DFT results

Within PBEsol, germanium-site bismuth (Bi(Ge)) in Mg4Ir2GeSi in No. 187 (1 in every 4 substituted) is found to have a density of states within about 0.4 eV of the Fermi level of 0.249 states/eV per atom.
Within PBEsol, Fe3Co5Ni2 in No. 8 is found to have a density of states within about 0.4 eV of the Fermi level of 1.228 states/eV per atom, a spin polarisation near the Fermi level of -32.65 % and a largest spin moment on one atom of 2.379 μB.
Within HSE06, tin-site bismuth (Bi(Sn)) in Ba5Al5Sn in No. 187 (1 in every 4 substituted) is found to have a substitution energy of -0.92 eV.
Arsenic-site lead (Pb(As)) in La4SnAsS2 in No. 10 (1 in every 4 substituted) was studied in PBEsol, where its substitution energy equals 2.28 eV.